First-principles data

| formula | system | theory | remark | reaction energy to the adsorbed products, relative to the separated reactants [eV] |
|---|---|---|---|---|
| bare (100) face of TiN | reaction [C7H6O]* + Ru(tmm)(CO)3 → [C7H6O]Ru(tmm)(CO)2* + CO (Ru(tmm)(CO)3 = tricarbonyl(trimethylenemethane)ruthenium) at a full inhibitor layer of benzaldehyde (bound by benzaldehyde → benzaldehyde*; 2.2 per nm²), less one molecule per cell,, 1.78 nm² surface unit cell | r2SCAN+rVV10 | not checked against measurements | 0.22 |
| OCH3-functionalized α-cristobalite SiO2(101) (4.9 groups nm⁻²) | reaction OMe* + RuO4 → RuO4(OMe)* (bound by one of its O in the place of that OMe), 1.63 nm² surface unit cell | rev-vdW-DF2//r2SCAN+rVV10 | not checked against measurements | 0.69 |
| OH-terminated amorphous HfO2 (6.7 OH nm⁻²) | reaction [C4H9S]* + Y(MeCp)3 → MeCp* + [C4H9S]Y(MeCp)2 (Y(MeCp)3 = tris(methylcyclopentadienyl)yttrium) at a full inhibitor layer of butanethiol (bound by BuSH + OH* → C4H9S* + H2O; 3.3 per nm²), 1.19 nm² surface unit cell | rev-vdW-DF2//r2SCAN+rVV10 | not checked against measurements; in the adsorbed product the ligand only bridges to the surface; one patch of a glass that a learned potential made | -0.10 |
| bare Ru(0001) | reaction [C6H6N]* + Hf(MeCp)2Me2 → Me* + [C6H6N]Hf(MeCp)2Me* (Hf(MeCp)2Me2 = dimethylbis(methylcyclopentadienyl)hafnium) at a full inhibitor layer of aniline (bound by aniline → C6H6N* + ½ H2; 1.9 per nm²), less one molecule per cell,, 1.57 nm² cell | optB88-vdW//r2SCAN+rVV10 | not checked against measurements | -1.69 |